non-crystalline tantalum magnesium oxide (Ta<sub>0.64</sub>Mg<sub>0.36</sub>O<sub>1.96</sub>) by r2SCAN with HSE06's shift (remark: a learned potential made the glass) => calculated Tauc gap energy E<sub>T</sub> 4.838 eV, refractive index at a wavelength of 633 nm 1.985
non-crystalline Se-Si-Ge-Sb (28 at.% Si, 20 at.% Ge and 18 at.% Sb, balance Se) by r2SCAN with HSE06's shift (remark: a learned potential made the glass; this method failed a lab check: Tauc gap, between like materials) => calculated Tauc gap energy E<sub>T</sub> 0.778 eV
non-crystalline BSiON (23.2 at.% B, 16.8 at.% Si, 43.2 at.% O and 16.8 at.% N) by r2SCAN with HSE06's shift (remark: a learned potential made the glass) => calculated Tauc gap energy E<sub>T</sub> 5.352 eV, refractive index at a wavelength of 633 nm 1.575
non-crystalline Te-As-Si (23 at.% As and 15 at.% Si, balance Te) by r2SCAN with HSE06's shift (remark: a learned potential made the glass; this method failed a lab check: Tauc gap, between like materials) => calculated Tauc gap energy E<sub>T</sub> 0.848 eV
non-crystalline silicon aluminum calcium oxide (Si<sub>0.64</sub>Al<sub>0.31</sub>Ca<sub>0.05</sub>O<sub>1.795</sub>) by r2SCAN with HSE06's shift (remark: a learned potential made the glass) => calculated Tauc gap energy E<sub>T</sub> 6.662 eV, refractive index at a wavelength of 633 nm 1.500
non-crystalline AlHfMgSiON (25.1 at.% Al, 8 at.% Hf, 4.4 at.% Mg, 2.4 at.% Si, 55.4 at.% O and 4.8 at.% N) by r2SCAN with HSE06's shift (remark: a learned potential made the glass) => calculated Tauc gap energy E<sub>T</sub> 4.968 eV, refractive index at a wavelength of 633 nm 1.821
non-crystalline Se-Ge-As (21 at.% Ge and 9 at.% As, balance Se) by r2SCAN with HSE06's shift (remark: a learned potential made the glass; this method failed a lab check: Tauc gap, between like materials) => calculated Tauc gap energy E<sub>T</sub> 1.804 eV
amorphous Ti57Te43 oxide by r2SCAN with HSE06's shift (remark: a learned potential made the glass) => calculated Tauc gap energy E<sub>T</sub> 3.611 eV, refractive index at a wavelength of 633 nm 2.301
non-crystalline Ge-doped TiO<sub>2</sub> (10 cation % Ge) by r2SCAN with HSE06's shift (remark: a learned potential made the glass) => calculated Tauc gap energy E<sub>T</sub> 3.969 eV, refractive index at a wavelength of 633 nm 2.382
non-crystalline hafnium aluminum silicon oxide (Hf<sub>0.46</sub>Al<sub>0.38</sub>Si<sub>0.16</sub>O<sub>1.81</sub>) by r2SCAN with HSE06's shift (remark: a learned potential made the glass) => calculated Tauc gap energy E<sub>T</sub> 5.738 eV, refractive index at a wavelength of 633 nm 1.878
non-crystalline SiAlZrON (24.3 at.% Si, 13 at.% Al, 3.2 at.% Zr, 29.1 at.% O and 30.3 at.% N) by r2SCAN with HSE06's shift (remark: a learned potential made the glass) => calculated Tauc gap energy E<sub>T</sub> 3.985 eV, refractive index at a wavelength of 633 nm 1.894
melt-quenched amorphous Si26.4Zn7.1Ti2.1O64.3 by r2SCAN with HSE06's shift (remark: a learned potential made the glass) => calculated Tauc gap energy E<sub>T</sub> 4.762 eV, refractive index at a wavelength of 633 nm 1.579
non-crystalline Se-Si (11 at.% Si, balance Se) by r2SCAN with HSE06's shift (remark: a learned potential made the glass; this method failed a lab check: Tauc gap, between like materials) => calculated Tauc gap energy E<sub>T</sub> 1.592 eV
non-crystalline silicon yttrium oxide (Si<sub>0.75</sub>Y<sub>0.25</sub>O<sub>1.875</sub>) by r2SCAN with HSE06's shift (remark: a learned potential made the glass) => calculated Tauc gap energy E<sub>T</sub> 6.586 eV, refractive index at a wavelength of 633 nm 1.611
amorphous Si69Mg19B12 oxide by r2SCAN with HSE06's shift (remark: a learned potential made the glass) => calculated Tauc gap energy E<sub>T</sub> 6.876 eV, refractive index at a wavelength of 633 nm 1.509
amorphous Ti39Si37Hf24 oxide by r2SCAN with HSE06's shift (remark: a learned potential made the glass) => calculated Tauc gap energy E<sub>T</sub> 4.338 eV, refractive index at a wavelength of 633 nm 1.955